First-principles data

MgZnO2 (P3m1), at 16 GPa | PBEsol | a-axis lattice constant 3.372 Å | c 4.150 Å | density 4.944 g/cc | mean NN distance 1.947 Å | d_min(Zn–first shell) 1.947 Å | longest Zn–neighbour distance in the first coordination sphere 2.075 Å
Li2ZnTiH8 (P-1, no. 2) | PBEsol | a-axis lattice constant 5.303 Å | unit-cell parameter b 5.723 Å | c 7.239 Å | density 2.287 g/cc | mean NN distance 1.751 Å | d_min(Li–first shell) 1.740 Å
GeBi3SbTe7 (P3m1, no. 156) | rev-vdW-DF2 | a-axis lattice constant 4.368 Å | c 23.91 Å | density 7.208 g/cc | mean NN distance 3.066 Å | d_min(Bi–first shell) 3.077 Å | longest Bi–neighbour distance in the first coordination sphere 3.274 Å
Co2PdPtNi2 (P3m1, no. 156) | PBEsol | a-axis lattice constant 2.607 Å | c 12.42 Å | density 12.20 g/cc | mean NN distance 2.478 Å | d_min(Pt–first shell) 2.607 Å | longest Pt–neighbour distance in the first coordination sphere 2.652 Å
CuBiSe2 (Pmmn, no. 59), (010)-plane biaxial strain: +2.4% | PBE+D3(BJ) | a-axis lattice constant 4.039 Å | unit-cell parameter b 4.035 Å | c 11.52 Å | density 7.611 g/cc | mean NN distance 2.693 Å | d_min(Bi–first shell) 2.977 Å
ordered Zr0.2Ti0.8N (R-3m, no. 166), +2% strain applied along the [0001] axis | PBEsol | a-axis lattice constant 3.009 Å | c 37.83 Å | density 5.923 g/cc | mean NN distance 2.130 Å | d_min(Ti–first shell) 2.107 Å | longest Ti–neighbour distance in the first coordination sphere 2.131 Å
Ga2AlAs3 (I-4m2), +1% uniaxial strain along [110] | PBE | a-axis lattice constant 4.081 Å | c 17.13 Å | density 4.554 g/cc | mean NN distance 2.488 Å | d_min(Al–first shell) 2.484 Å | longest Al–neighbour distance in the first coordination sphere 2.484 Å
TaMoS2Te2 (P3m1, no. 156), at 1 GPa | PBE+D3(BJ) | a-axis lattice constant 3.377 Å | c 12.59 Å | density 7.961 g/cc | mean NN distance 2.540 Å | d_min(Te–first shell) 2.716 Å | longest Te–neighbour distance in the first coordination sphere 2.773 Å